Computed values

amorphous In-Zn mixed oxide with a molar In-to-Zn ratio of 1:2, O atom (bonded to 1 In and 3 Zn; 3.29 Å from the defect) at an O vacancy (charge 0; the missing O was bonded to 1 In and 3 Zn; nearest metals Zn at 1.5 Å, Zn at 1.7 Å, Zn at 1.8 Å, In at 2.8 Å and In at 2.9 Å) by r2SCAN meta-GGA (remark: such values missed their lab check; a learned potential made the glass) → ¹⁷O quadrupole coupling C_Q (eQV_zz/h) -3.33 MHz, η (EFG) 0.79
amorphous In-Ga-Zn oxide (In:Ga:Zn = 2:1:2), O atom (bonded to 2 In and 2 Zn at 1.96 to 2.25 Å), defect-free, quenched sample 7 by HSE06 on r2SCAN geometries (remark: such values missed their lab check; a learned potential made the glass) → ¹⁷O quadrupole coupling C_Q (eQV_zz/h) 1.49 MHz
amorphous Ga-Zn mixed oxide with a molar Ga-to-Zn ratio of 2:1, O atom (bonded to 3 Ga at 1.84 to 1.93 Å), no defects, quench #8 by HSE06 on r2SCAN geometries (remark: such values missed their lab check; a learned potential made the glass) → ¹⁷O quadrupole coupling C_Q (eQV_zz/h) 5.37 MHz
a-InGaZnO (In:Ga:Zn = 3:1:1), O atom (bonded to 2 In and 2 Ga; 2.52 Å from the defect) at an O vacancy holding two H (charge 0; as two H on metals; the missing O was bonded to 1 In and 2 Ga; nearest metals Ga at 2.0 Å, Ga at 2.2 Å, In at 2.7 Å, In at 3.4 Å and In at 3.6 Å) by r2SCAN meta-GGA (remark: such values missed their lab check; a learned potential made the glass; the sign means little, as η is near 1) → ¹⁷O quadrupole coupling C_Q (eQV_zz/h) 2.65 MHz, η (EFG) 0.93
amorphous Ga-Zn mixed oxide with a molar Ga-to-Zn ratio of 5:1, O atom (bonded to 3 Ga; 2.73 Å from the defect) at an O vacancy (charge 0; the missing O was bonded to 2 Ga and 1 Zn; nearest metals Ga at 1.6 Å, Ga at 1.7 Å, Zn at 2.6 Å, Ga at 3.0 Å and Ga at 3.3 Å) by HSE06 on r2SCAN geometries (remark: such values missed their lab check; a learned potential made the glass) → ¹⁷O quadrupole coupling C_Q (eQV_zz/h) 6.29 MHz
amorphous In-Ga mixed oxide with a molar In-to-Ga ratio of 2:1, O atom (bonded to 2 In and 1 Ga; 3.90 Å from the defect) at an O vacancy (charge +2; the missing O was bonded to 4 In; nearest metals In at 2.2 Å, In at 2.4 Å, In at 2.6 Å, In at 2.7 Å and In at 3.5 Å) by r2SCAN meta-GGA (remark: such values missed their lab check; a learned potential made the glass; the sign means little, as η is near 1) → ¹⁷O quadrupole coupling C_Q (eQV_zz/h) 4.01 MHz, η (EFG) 0.93
amorphous In-Zn mixed oxide with a molar In-to-Zn ratio of 1:5, O atom (bonded to 1 In and 3 Zn; 3.11 Å from the defect) at an O vacancy holding one H (charge +1; as H on metal; the missing O was bonded to 4 Zn; nearest metals Zn at 1.9 Å, Zn at 1.9 Å, Zn at 2.1 Å, Zn at 2.6 Å and Zn at 3.2 Å) by r2SCAN meta-GGA (remark: such values missed their lab check; a learned potential made the glass; the sign means little, as η is near 1) → ¹⁷O quadrupole coupling C_Q (eQV_zz/h) -2.02 MHz, η (EFG) 0.96
a-InGaZnO (In:Ga:Zn = 1:2:1), O atom (bonded to 1 In and 2 Ga; 2.95 Å from the defect) at an O vacancy (charge +2; the missing O was bonded to 2 Ga and 1 Zn; nearest metals Ga at 2.5 Å, Zn at 2.7 Å, Ga at 2.7 Å, Ga at 2.9 Å and Ga at 3.1 Å) by LAK on r2SCAN geometries (remark: such values missed their lab check; a learned potential made the glass) → ¹⁷O quadrupole coupling C_Q (eQV_zz/h) 4.17 MHz
amorphous In-Ga mixed oxide with a molar In-to-Ga ratio of 1:1, O atom (bonded to 1 In and 2 Ga; 3.38 Å from the defect) at an O vacancy with one H 2.1 Å away (charge -1; as H on metal; the missing O was bonded to 3 Ga; the metals nearest to the vacant site are Ga at 1.7 Å, In at 1.7 Å, Ga at 2.7 Å, Ga at 3.3 Å and Ga at 3.4 Å) by HSE06 on r2SCAN geometries (remark: such values missed their lab check; a learned potential made the glass; metals trap two of the electrons, and in HSE06 such forms are almost never as stable as charge +1; includes a lasting rearrangement of the glass) → ¹⁷O quadrupole coupling C_Q (eQV_zz/h) 5.84 MHz
amorphous In-Ga mixed oxide with a molar In-to-Ga ratio of 3:1, O atom (bonded to 4 In at 2.12 to 2.26 Å), no defects, quench #8 by HSE06 on r2SCAN geometries (remark: such values missed their lab check; a learned potential made the glass) → ¹⁷O quadrupole coupling C_Q (eQV_zz/h) 2.38 MHz
amorphous Ga-Zn mixed oxide with a molar Ga-to-Zn ratio of 1:1, O atom (bonded to 2 Ga and 1 Zn; 3.24 Å from the defect) at interstitial H (charge -1; as a hydroxyl; nearest metals Zn at 2.2 Å, Zn at 2.5 Å, Ga at 2.7 Å, Ga at 2.8 Å and Ga at 3.0 Å) by r2SCAN meta-GGA (remark: such values missed their lab check; a learned potential made the glass; metals trap two of the electrons; the sign means little, as η is near 1) → ¹⁷O quadrupole coupling C_Q (eQV_zz/h) 3.37 MHz, η (EFG) 0.96
a-InGaZnO (In:Ga:Zn = 3:2:1), O atom (bonded to 3 Ga at 1.87 to 1.90 Å), no defects, quench #7 by r2SCAN meta-GGA (remark: such values missed their lab check; a learned potential made the glass) → ¹⁷O quadrupole coupling C_Q (eQV_zz/h) 4.62 MHz, η (EFG) 0.19
amorphous Ga2O3, O atom (bonded to 2 Ga; 2.99 Å from the defect) at an O vacancy holding one H (charge +1; as H on metal; the missing O was bonded to 3 Ga; nearest metals Ga at 1.9 Å, Ga at 2.2 Å, Ga at 2.2 Å, Ga at 3.2 Å and Ga at 3.4 Å) by HSE06 on r2SCAN geometries (remark: such values missed their lab check; a learned potential made the glass) → ¹⁷O quadrupole coupling C_Q (eQV_zz/h) -6.12 MHz
amorphous Ga-Zn oxide (Ga:Zn = 1:2), O atom (bonded to 1 Ga and 3 Zn; 3.15 Å from the defect) at an O vacancy holding one H (charge -1; as H on metal; the missing O was bonded to 1 Ga and 2 Zn; nearest metals Zn at 1.3 Å, Zn at 2.0 Å, Ga at 2.7 Å, Ga at 3.2 Å and Ga at 3.4 Å) by LAK on r2SCAN geometries (remark: such values missed their lab check; a learned potential made the glass; metals trap two of the electrons, and in HSE06 such forms are almost never as stable as charge +1) → ¹⁷O quadrupole coupling C_Q (eQV_zz/h) -3.70 MHz
a-InGaZnO (In:Ga:Zn = 2:3:1), O atom (bonded to 3 In and 1 Zn; 2.91 Å from the defect) at interstitial H (charge -1; as H on metal; nearest metals In at 1.9 Å, In at 2.0 Å, Ga at 2.7 Å, In at 3.1 Å and Zn at 3.2 Å) by r2SCAN meta-GGA (remark: such values missed their lab check; a learned potential made the glass; usually not the lowest form at this charge; includes a lasting rearrangement of the glass) → ¹⁷O quadrupole coupling C_Q (eQV_zz/h) 3.42 MHz, η (EFG) 0.74
a-InGaZnO (In:Ga:Zn = 1:4:1), O atom (bonded to 2 Ga and 1 Zn; 2.89 Å from the defect) at an O vacancy holding one H (charge +1; as H on metal; the missing O was bonded to 1 In, 2 Ga and 1 Zn; nearest metals Ga at 1.8 Å, Zn at 2.1 Å, Ga at 2.3 Å, In at 2.4 Å and Ga at 3.5 Å) by HSE06 on r2SCAN geometries (remark: such values missed their lab check; a learned potential made the glass) → ¹⁷O quadrupole coupling C_Q (eQV_zz/h) 5.60 MHz
amorphous In-Ga mixed oxide with a molar In-to-Ga ratio of 1:5, O atom (bonded to 3 Ga; 3.26 Å from the defect) at an O vacancy (charge +2; the missing O was bonded to 3 Ga; nearest metals Ga at 1.8 Å, Ga at 2.3 Å, Ga at 2.4 Å, Ga at 2.5 Å and In at 3.5 Å) by HSE06 on r2SCAN geometries (remark: such values missed their lab check; a learned potential made the glass) → ¹⁷O quadrupole coupling C_Q (eQV_zz/h) 5.20 MHz
a-InGaZnO (In:Ga:Zn = 1:1:4), O atom (bonded to 3 Zn at 1.89 to 1.95 Å), no defects, quench #6 by HSE06 on r2SCAN geometries (remark: such values missed their lab check; a learned potential made the glass) → ¹⁷O quadrupole coupling C_Q (eQV_zz/h) 4.74 MHz
amorphous In-Ga oxide (In:Ga = 1:2), O atom (bonded to 1 In and 2 Ga; 3.20 Å from the defect) at an O vacancy with one H 3.4 Å away (charge +1; as H on metal; the missing O was bonded to 1 In and 3 Ga; the metals nearest to the vacant site are Ga at 1.8 Å, Ga at 2.0 Å, Ga at 2.2 Å, In at 2.7 Å and Ga at 3.3 Å) by HSE06 on r2SCAN geometries (remark: such values missed their lab check; a learned potential made the glass) → ¹⁷O quadrupole coupling C_Q (eQV_zz/h) 5.69 MHz
a-InGaZnO (In:Ga:Zn = 10:1:1), O atom (bonded to 4 In; 2.81 Å from the defect) at an O vacancy (charge 0; the missing O was bonded to 4 In; nearest metals In at 1.4 Å, In at 2.1 Å, In at 2.2 Å, In at 2.5 Å and In at 3.8 Å) by r2SCAN meta-GGA (remark: such values missed their lab check; a learned potential made the glass; it may ionize in a larger cell) → ¹⁷O quadrupole coupling C_Q (eQV_zz/h) 1.91 MHz, η (EFG) 0.78
amorphous In-Ga-Zn oxide (In:Ga:Zn = 4:1:1), O atom (bonded to 3 In and 1 Zn; 3.33 Å from the defect) at an O vacancy (charge 0; the missing O was bonded to 2 In and 1 Ga; nearest metals Ga at 1.6 Å, In at 1.8 Å, In at 2.5 Å, In at 3.3 Å and In at 3.5 Å) by r2SCAN meta-GGA (remark: such values missed their lab check; a learned potential made the glass; the sign means little, as η is near 1) → ¹⁷O quadrupole coupling C_Q (eQV_zz/h) 2.36 MHz, η (EFG) 0.97
a-InGaZnO (In:Ga:Zn = 1:1:2), O atom (bonded to 1 In, 1 Ga and 1 Zn; 2.98 Å from the defect) at interstitial H (charge -1; as H on metal; nearest metals Ga at 1.6 Å, In at 2.2 Å, Zn at 2.6 Å, Zn at 2.7 Å and Ga at 3.6 Å) by LAK on r2SCAN geometries (remark: such values missed their lab check; a learned potential made the glass; usually not the lowest form at this charge; includes a lasting rearrangement of the glass) → ¹⁷O quadrupole coupling C_Q (eQV_zz/h) 5.38 MHz
amorphous In-Ga-Zn oxide (In:Ga:Zn = 2:1:1), O atom (bonded to 1 In and 2 Ga; 3.87 Å from the defect) at an O vacancy with one H 2.3 Å away (charge -1; as H on metal; the missing O was bonded to 1 In, 1 Ga and 1 Zn; the metals nearest to the vacant site are Ga at 1.6 Å, In at 1.8 Å, Zn at 2.6 Å, Zn at 2.9 Å and Ga at 3.4 Å) by r2SCAN meta-GGA (remark: such values missed their lab check; a learned potential made the glass; metals trap two of the electrons, and in HSE06 such forms are almost never as stable as charge +1) → ¹⁷O quadrupole coupling C_Q (eQV_zz/h) 4.95 MHz, η (EFG) 0.22
amorphous In-Zn oxide (In:Zn = 2:1), O atom (bonded to 2 In and 2 Zn; 3.57 Å from the defect) at an O vacancy holding one H (charge -1; as H on metal; the missing O was bonded to 3 In; nearest metals In at 1.8 Å, In at 2.1 Å, In at 2.7 Å, In at 3.5 Å and In at 3.6 Å) by LAK on r2SCAN geometries (remark: such values missed their lab check; a learned potential made the glass; it may ionize in a larger cell; metals trap two of the electrons, and in HSE06 such forms are almost never as stable as charge +1; the sign means little, as η is near 1) → ¹⁷O quadrupole coupling C_Q (eQV_zz/h) -3.36 MHz
amorphous In-Ga-Zn oxide (In:Ga:Zn = 5:1:3), O atom (bonded to 3 In and 1 Zn; 3.26 Å from the defect) at interstitial H (charge +1; as a hydroxyl; nearest metals Zn at 2.3 Å, Zn at 2.4 Å, Zn at 2.6 Å, In at 2.8 Å and Zn at 3.0 Å) by HSE06 on r2SCAN geometries (remark: such values missed their lab check; a learned potential made the glass) → ¹⁷O quadrupole coupling C_Q (eQV_zz/h) -2.50 MHz
amorphous InGaZnO₄ generated with a cooling rate of 3 K/ps, O atom (bonded to 1 In, 1 Ga and 2 Zn at 1.85 to 2.23 Å), no defects, quench #6 by r2SCAN meta-GGA (remark: such values missed their lab check; a learned potential made the glass) → ¹⁷O quadrupole coupling C_Q (eQV_zz/h) -2.26 MHz, η (EFG) 0.80
amorphous In-Zn mixed oxide with a molar In-to-Zn ratio of 5:1, O atom (bonded to 3 In; 3.39 Å from the defect) at an O vacancy (charge +2; the missing O was bonded to 1 In and 2 Zn; nearest metals Zn at 2.0 Å, Zn at 2.1 Å, In at 2.3 Å, Zn at 3.2 Å and In at 3.6 Å) by r2SCAN meta-GGA (remark: such values missed their lab check; a learned potential made the glass) → ¹⁷O quadrupole coupling C_Q (eQV_zz/h) 4.60 MHz, η (EFG) 0.35
a-InGaZnO (In:Ga:Zn = 2:1:3), O atom (bonded to 1 In and 4 Zn; 3.72 Å from the defect) at an O vacancy (charge +2; the missing O was bonded to 2 In and 2 Zn; nearest metals Zn at 1.8 Å, In at 2.6 Å, Zn at 2.6 Å, In at 2.7 Å and In at 3.4 Å) by HSE06 on r2SCAN geometries (remark: such values missed their lab check; a learned potential made the glass; includes a lasting rearrangement of the glass) → ¹⁷O quadrupole coupling C_Q (eQV_zz/h) 0.51 MHz
a-InGaZnO (In:Ga:Zn = 1:3:2), O atom (bonded to 1 In, 1 Ga and 1 Zn; 2.84 Å from the defect) at an O vacancy holding one H (charge -1; as H on metal; the missing O was bonded to 2 Ga and 1 Zn; nearest metals Ga at 1.5 Å, Ga at 1.7 Å, Zn at 2.3 Å, Ga at 3.2 Å and Ga at 3.3 Å) by r2SCAN meta-GGA (remark: such values missed their lab check; a learned potential made the glass; metals trap two of the electrons, and in HSE06 such forms are almost never as stable as charge +1) → ¹⁷O quadrupole coupling C_Q (eQV_zz/h) 5.41 MHz, η (EFG) 0.37
amorphous In-Zn mixed oxide with a molar In-to-Zn ratio of 1:3, O atom (bonded to 4 Zn; 3.48 Å from the defect) at interstitial H (charge +1; as a hydroxyl; nearest metals Zn at 2.2 Å, Zn at 2.5 Å, In at 2.7 Å, In at 2.8 Å and Zn at 2.8 Å) by LAK on r2SCAN geometries (remark: such values missed their lab check; a learned potential made the glass) → ¹⁷O quadrupole coupling C_Q (eQV_zz/h) 1.27 MHz